Crystal  Symmetry  Functional  Remark  ΔEf [eV atom⁻¹]
Au1 Ge4 La2 Pt1  P-1, #2  HSE06  doubtful: it includes the strain energy of another functional's geometry  -0.9
Hf2 S5 Ta1 Te1  Cm, #8  r2SCAN+D3(BJ)  -  -1.5